DFT results

## Mo2(BO3)F3 [R32]
r2SCAN meta-GGA results
theoretical band gap: 2.4 eV

## Na3CdOF3 [P4/mmm]
GW (G₀W₀@HSE06) results
theoretical band gap: 3.4 eV

## Mg4CoFe10O20 [I41/a]
r²SCAN+U results
theoretical band gap: 1.2 eV

## La4YTi4N10 [I4/mmm]
r2SCAN meta-GGA results
theoretical band gap: 0.0 eV

## Ta2Te5 [Pmm2]
r²SCAN+rVV10 results
theoretical band gap: 0.0 eV

## Sc2Ge2NF13 [P-1]
HSE06 hybrid DFT results
theoretical band gap: 3.2 eV

## InNbRuS5 [R3m]
r²SCAN+rVV10 results
theoretical band gap: 0.0 eV

## AlWO5 [Pc]
r²SCAN+rVV10 results
theoretical band gap: 0.5 eV

## PdZrO3 [P-1]
r2SCAN meta-GGA results
theoretical band gap: 0.0 eV

## Li3CaV3O3H9F23 [P3], start: r²SCAN
GW (G₀W₀@r²SCAN) results
theoretical band gap: 8.5 eV

## SrTi2H6 [Cmcm]
r2SCAN meta-GGA results
theoretical band gap: 0.4 eV

## Rb3SeS2 [Pbam]
HSE06 hybrid DFT results
theoretical band gap: 2.4 eV

## BiNbReO6 [P2_1/c]
HSE06 hybrid DFT results
theoretical band gap: 2.1 eV

## Fr4CuGaTe4 [I222]
HSE06 hybrid DFT results
theoretical band gap: 2.1 eV

## Mn3Sb2 [P-4m2]
r2SCAN meta-GGA results
theoretical band gap: 0.3 eV

## Na4RuH6 [R-3c], no spin
r²SCAN+rVV10 results
theoretical band gap: 2.4 eV

## kyanite (Al2SiO5)
HSE06 hybrid DFT results
theoretical band gap: 7.7 eV
experiment: band gap = 9.4 eV (kyanite, 300 K, normal-incidence specular reflectance)

## TeF2 [Pnn2]
HSE06 hybrid DFT results
theoretical band gap: 0.0 eV

## Na5ScHf2S8 [C2/m]
HSE06 hybrid DFT results
theoretical band gap: 2.1 eV

## La5Fe2Ga [I4/mcm]
r2SCAN meta-GGA results
theoretical band gap: 0.0 eV

## Ba6Hf3TaMoTcO18 [Pm]
HSE06 hybrid DFT results
theoretical band gap: 1.2 eV

## FrRb2NaRu2O8 [P-3m1]
HSE06 hybrid DFT results
theoretical band gap: 2.6 eV

## WMn2Fe2Ge [Amm2]
r²SCAN+rVV10 results
theoretical band gap: 0.0 eV

## Co2F7 [C2/c]
r²SCAN+U results
theoretical band gap: 0.7 eV

## Cs3Tl2Sn4 [Immm]
HSE06 hybrid DFT results
theoretical band gap: 1.2 eV

## BaRuF5 [P2_1/c]
HSE06 hybrid DFT results
theoretical band gap: 2.6 eV

## SnMoSe5 [P1]
r²SCAN+rVV10 results
theoretical band gap: 0.1 eV

## Cu3NbTe4 [P-42m]
HSE06 hybrid DFT results
theoretical band gap: 1.2 eV

## Cs2LiMgInSn3 [C2/m]
HSE06 hybrid DFT results
theoretical band gap: 0.6 eV

## Ba4Sb2Te [I-42d]
HSE06 hybrid DFT results
theoretical band gap: 1.6 eV

## Sb2B9N9HBr3 [C2]
HSE06 hybrid DFT results
theoretical band gap: 1.4 eV

## MnGeO4 [I4_1md]
HSE06 hybrid DFT results
theoretical band gap: 2.5 eV